First-principles data

[DFT-r2SCAN] amorphous InGaZnO4 of low density (5.24 g/cm³), O atom (neighbours Zn at 2.00 Å (which has 4 O), In at 2.05 Å (5 O), In at 2.14 Å (5 O), Zn at 2.18 Å (4 O)), defect-free, quenched sample 8 (remark: not checked against measurements; a learned potential made the glass): initial-state ΔBE(O 1s) vs. the O mean in the defect-free film = -0.07 eV
[a mean-field microkinetic model on r2SCAN+rVV10//rev-vdW-DF2 (worse than guessing on published processes)] CpRh(η4-C4H6)/O₂ thermal ALD process for Rh on Rh(111), doses: 10 Pa for 2 s then 100 Pa for 10 s, with 5 s purges (remark: this model missed its lab check; the precursor already loosens a ligand as it lands; the model has no sink for the precursor's carbon, so any that stays limits growth; the slab's lower magnetic state isn't used; self-limited growth): net areal density of Rh atoms added per cycle at 300 °C = 2.4 atoms/nm², net areal density of Rh atoms added per cycle at 400 °C = 2.5 atoms/nm²
[rev-vdW-DF2//r2SCAN+rVV10] amorphous WO3 with 4.1 OH per nm² (a model of tungsten's native oxide), reaction Mo(CO)6 → Mo(CO)5* + CO, 1.46 nm² cell (remark: r2SCAN+rVV10 missed its lab check on barriers; an approximate top, which may be no true saddle; one patch of a glass that a learned potential made): ΔE‡ (from the adsorbed state) = 1.23 eV, apparent activation energy relative to the separated reactants = 0.76 eV
[optB88-vdW//rev-vdW-DF2] the reaction MoF6* + Si* → MoF5* + SiF* on Si-terminated hexagonal MoSi2(10-11) (remark: the same calculation in rev-vdW-DF2 missed its lab check; the surface itself rearranges; a lower path, on which other bonds change too, may exist; only an estimate, as no saddle converged; further bonds break past the saddle): barrier height from the separately adsorbed reactants = 1.15 eV
[DFT-r2SCAN] SiGe (F-43m) with Al on 0.926% of the Ge sites (2.2×10²⁰ cm⁻³), ordered alloy, periodic array of neutral dopants, at the undoped r2SCAN lattice, no spin-orbit coupling (remark: not checked against measurements): position of the L conduction-band minimum relative to Ec before doping = 0.421 eV, conduction valley shift (EL − Ec)_doped − (EL − Ec)_undoped = 0.005 eV
[rev-vdW-DF2//r2SCAN+rVV10] non-crystalline SiO₂ with 4.1 surface OH per nm², reaction O-H* + (O)2Al(OiPr)* → (O)3Al* + iPrOH (later ligand exchange; following O-H* + AlMe2(OiPr) → O-AlMe(OiPr)* + CH4 and then O-H* + O-AlMe(OiPr)* → (O)2Al(OiPr)* + CH4; the grafted Al is bonded to two O, one OH and one Si of the surface), 1.45 nm² cell (remark: not checked against measurements; one patch of a glass that a learned potential made): ΔE_rxn (separated products) = 2.29 eV, ΔEr at the best site identified, products at infinite separation = 2.28 eV, ΔEr to the adsorbed product state, prior to desorption = 0.17 eV, energy needed to release the adsorbed product into the gas phase = 2.13 eV
[optB88-vdW//rev-vdW-DF2] SiH₃Cl* dissociation to SiH₃* + Cl* on Si-terminated RhSi(011), a MnP-type structure indexed with b < a < c (remark: the same calculation in rev-vdW-DF2 missed its lab check; the saddle is mainly another motion than the bond's breaking): activation barrier relative to the adsorbed reactant = 0.01 eV, ETS − E(gas-phase reactant) = -0.54 eV
[r2SCAN+rVV10] Al₂O₃(0001) (α phase, clean surface), C atom (in CH3; bonded to 3 H, and to Al of the surface) of reacted SiMe3F (split into C2H6FSi (on Al and O) and CH3 (on Al)), coverage 0.73 per nm² (remark: other products may be lower): length of the shortest carbon–hydrogen bond = 1.09 Å, maximum bond distance r_max(C–H) = 1.10 Å, C–Al(surf) bond length = 1.97 Å, vertical distance above the highest heavy atom of the adsorbate-free surface = 2.6 Å
[RPBE] α-titanium (space group P6₃/mmc), substitutional Hf atom (remark: the same calculation in PBEsol missed its lab check): Ω_rel = 5.5 Å^3, strain derivative of the formation energy under tensile biaxial strain in the (001) plane = -48 meV/%, formation energy change per unit tensile strain under [100] uniaxial stress = -15 meV/%
[r2SCAN+rVV10] P42/nmc tetragonal HfO₂, Dy on 6.25% of cation sites, compensating O vacancies on 1.56% of O sites, stress-free, one quasi-random Hf30Dy2O63 cell (remark: this method missed its lab check; linear only in small fields): mean strain-clamped static permittivity, electronic plus ionic = 60.0, ε_min^S (static, smallest principal value) = 20.1, intermediate principal value of the clamped static dielectric tensor = 72.8, largest principal static dielectric constant at fixed strain = 86.9
[DFT-r2SCAN] Mg-substituted wurtzite ZnO (66.7% cation-site substitution), (0001) film at 0% biaxial strain, one quasi-random Mg32Zn16O48 cell (remark: not checked against measurements): unit-cell dimension a = 3.263 Å, cell length c = 5.120 Å
[DD-PBE0] N on O's site in amorphous In-Ga-Zn oxide (In:Ga:Zn = 2:1:1), at an O site originally bonded to Ga at 1.79 Å, Zn at 1.93 Å, In at 2.08 Å (remark: a learned potential made the glass; not checked against measurements, and a related check on crystals missed; a single hole may be bound too weakly; one site in one model): effective two-electron correlation energy (U_eff) = 0.58 eV
[transition-state theory on rev-vdW-DF2//r2SCAN+rVV10] clean TiN(100), reaction Mo(PhEt)2 → Mo(PhEt)* + PhEt* (Mo(PhEt)2 = bis(ethylbenzene)molybdenum) at a full inhibitor layer of pyridine (bound by pyridine → C5H4N* + ½ H2; 4.5 per nm²), less one molecule per cell,, 1.78 nm² cell, gas at 10 Pa (remark: not checked against measurements; a structure isn't fully relaxed; from a constrained structure, not a true saddle; the final products' energy is unknown; with estimated vibrations): log10(r_net / s⁻¹) per site at 150 °C, competing reactions neglected = -58.7, log10(r_net / s⁻¹) per site at 250 °C, competing reactions neglected = -47.8, log10(r_net / s⁻¹) per site at 350 °C, competing reactions neglected = -40.4
[r2SCAN+rVV10] Si₂Cl₆ on unpassivated NiSi(010) in Pnma notation (short axis = b), coverage 0.89 per nm², intact (remark: the thin slab distorts; the surface is metastable, as it has a lower form; at best metastable, as a reacted form is lower in r2SCAN+rVV10): shortest Cl(adsorbate)-Ni(surface) bond length = 2.56 Å, largest adsorption-induced change in Si-Cl bond length = 0.034 Å, largest Si-Si bond length change, adsorbed minus free molecule = 0.030 Å
[PBE0-D3(BJ)] gas-phase reaction BH2(SiH3) → BH2 + SiH3 (remark: not checked against measurements): BDE_298 = 350.3 kJ/mol, reaction entropy ΔSr (298 K, 1 bar) = 139 J/(mol K)
[ωB97M-V//ωB97X-D3(BJ)] the reactant complex of the gas-phase protolysis MoOCl4 + N2H4 → MoO(NH2NH)Cl3 + HCl, singlet (remark: not checked against measurements): enthalpy at 298 K with respect to the infinitely separated reactants = -92.3 kJ/mol
[RPBE//r2SCAN+rVV10] GaF₃ (011̄2) facet at its site of sixfold coordination, reaction GaCl2* + F* + SiCl4(g) → GaCl3* + SiFCl3(g) at a top Ga atom (originally bonded to 6 F), 2.01 nm² cell (remark: not checked against measurements; a state may be metastable): reaction energy of the ligand's uptake = 0.20 eV
[HSE06 (relaxed in HSE06) + transition-state theory with r2SCAN prefactors] V_O in a-Ga₂O₃ (remark: a learned potential made the glass; not checked against measurements): standard deviation among samples of the activation energy of the defect diffusivity D, charge +2, 100 to 400 °C = 0.26 eV
[HSE06 on r2SCAN geometries] amorphous 4:1:1 indium-gallium-zinc oxide, O atom (bonded to 3 In and 1 Zn at 2.01 to 2.44 Å), defect-free, quenched sample 4 (remark: such values missed their lab check; a learned potential made the glass): ¹⁷O quadrupole coupling constant (C_Q) = 4.06 MHz
[LAK + Boltzmann transport with a constant mean free path] tetragonal V₃B₂ (space group P4/mbm), r2SCAN structure (remark: the same calculation in r2SCAN missed its lab check): single-band carrier concentration at 295 K from the absolute value of the mean RH = 2.21 ×10²² cm⁻³, Hall mobility per nm of mean free path at 295 K = 2.00 cm²/Vs
[PBEsol + dilute-defect thermodynamics] cubic IrAl (space group Pm3̄m), Al vacancy (remark: the same calculation in r2SCAN missed its lab check on diffusion in compounds; pairs of vacancies form at almost no cost in this crystal): apparent activation energy of defect formation at 300 °C in the perfectly stoichiometric compound = 0.12 eV, effective defect formation energy E_f,eff from the local Arrhenius slope of concentration at 300 °C, off-stoichiometric with 0.2 at.% excess Al = 0.23 eV, effective defect formation energy E_f,eff from the local Arrhenius slope of concentration at 300 °C, off-stoichiometric with 0.2 at.% excess Ir = 0.01 eV
[harmonic transition-state theory on rev-vdW-DF2] the reaction CH2CHCH(CH2)O* → CH2CH(O)CHCH* + H* on Mo(110) (remark: this method missed its lab check on barriers): log10 of the rate constant of the forward reaction in s⁻¹ at 200 °C = 10.0, log10 of the rate constant of the forward reaction in s⁻¹ at 300 °C = 10.6, log10 of the rate constant of the forward reaction in s⁻¹ at 400 °C = 11.0, 300 °C reverse rate constant per site at unit coverages, log10(k/s⁻¹) = 3.9
[B2GP-PLYP-D3(BJ)//ωB97X-D3(BJ)] the gas-phase dissociative electron attachment e⁻ + SiCl(NHMe) → Si(NHMe)⁻ + Cl (remark: not checked against measurements; a ground state's spin is unsure): 0 K thermochemical threshold energy = 4.48 eV
[r2SCAN+rVV10] P42/nmc tetragonal ZrO₂, Ba on 3.12% of cation sites, compensating O vacancies on 1.56% of O sites, clamped to the polar phase's (001) plane at -3% biaxial strain, in its own lowest orientation, one quasi-random Zr31BaO63 cell: average effective coordination number of Ba = 7.3, mean bond distance of Ba to its bonded neighbours = 2.559 Å, average effective coordination number of Zr = 6.4, mean bond distance of Zr to its bonded neighbours = 2.130 Å, average effective coordination number of O = 3.2, mean bond distance of O to its bonded neighbours = 2.132 Å
[rev-vdW-DF2] free-standing 2H-WSe₂ monolayer with Ti at the W site (remark: such values missed their lab check): (2-/1-) CTL above the VBM = 1.40 eV, (2-/1-) CTL below the CBM = 0.20 eV, (-1/-2) charge transition level relative to the vacuum level = -3.91 eV
[LAK + Boltzmann transport] Mo/Si-terminated A15 Mo3Si(100) under a thin melt-quenched TiN layer, layer of 44 atoms per nm², mean of 2 samples, 95 Å² surface cell (remark: the same calculation in r2SCAN missed its lab check on pure metals; a learned potential made the layer; so thin a layer can crystallize, which makes the result depend on the cell): drift-momentum loss fraction 1 − p on electron scattering (specular = 0) = 0.746, surface-scattering contribution to the resistivity–thickness product per surface, thick-film limit, averaged over current directions = 15.03 μΩ cm nm, Δρ·t per surface in the large-thickness limit (current along the higher-conductivity of two perpendicular in-plane axes) = 14.45 μΩ cm nm, surface-scattering resistivity contribution times thickness, per surface of a thick film, with current along the more resistive of two perpendicular in-plane directions = 15.61 μΩ cm nm
[DFT-r2SCAN] amorphous In-Ga oxide (In:Ga = 1:5), O atom (bonded to 3 Ga; 1.92 Å from the defect) at an O vacancy (charge +2; the missing O was bonded to 3 Ga; nearest metals Ga at 1.7 Å, Ga at 2.1 Å, Ga at 2.2 Å, Ga at 2.4 Å and Ga at 3.2 Å) (remark: such values missed their lab check; a learned potential made the glass): ¹⁷O quadrupole coupling constant (C_Q) = -2.71 MHz, asymmetry parameter η of the electric field gradient tensor = 0.88
[DFT-r2SCAN] IrSi (space group Pnma), O trapped at a vacancy of Si, O next to 2 Si and 1 Ir: shortest oxygen-silicon distance = 1.82 Å, shortest oxygen-iridium distance = 2.14 Å, off-center displacement of O from the vacancy at the nearest ideal Si site = 1.00 Å
[DD-PBE0] one added water molecule (whole or as two hydroxyls) in amorphous In-Zn oxide (In:Zn = 1:1), at a site beside a void where it rests at charge 0 as two hydroxyls, with O bonded to Zn at 1.96 Å, In at 2.11 Å, and O bonded to In at 2.22 Å, In at 2.23 Å, In at 2.55 Å, Fermi level at the conduction band minimum, against water vapour (remark: a learned potential made the glass; not checked against measurements, and a related check on crystals missed; without dispersion; one site in one model): ΔEf (charge 0) = -0.98 eV
[rev-vdW-DF2] β-Si₃N₄(0001) with NH₂ and NH coverages of 6.0 and 6.0 nm⁻², band of the scissor of NH2 bonded to Si (4 modes per cell) at the reacting site before the step N-H* + Hf(MeCp)2Me(OMe) → N-Hf(MeCp)2(OMe)* + CH4, 1.5 nm² cell (remark: such values missed their lab check in r2SCAN+rVV10): harmonic vibrational frequency (intensity-weighted average) = 1480 1/cm
[harmonic transition-state theory on RPBE//rev-vdW-DF2] the reaction AlH(CH3)Br* → AlH(CH3)* + Br* on Al-terminated Al3Ta(110) (remark: no saddle was found on the path): log10 of the rate constant of the forward reaction in s⁻¹ at 200 °C = 10.4, log10 of the rate constant of the forward reaction in s⁻¹ at 300 °C = 11.0, log10 of the rate constant of the forward reaction in s⁻¹ at 400 °C = 11.5, 300 °C reverse rate constant per site at unit coverages, log10(k/s⁻¹) = 13.0, log10 of the probability of reaction per surface impingement from the gas at 300 °C = 0.0
[LAK + Boltzmann transport with a constant mean free path] K3Au5Tl (space group Imma), r2SCAN structure, axes a < c < b (remark: the same calculation in r2SCAN missed its lab check): single-band carrier concentration at 295 K from the absolute value of the mean RH = 0.578 ×10²² cm⁻³, Hall mobility per nm of mean free path at 295 K = 2.82 cm²/Vs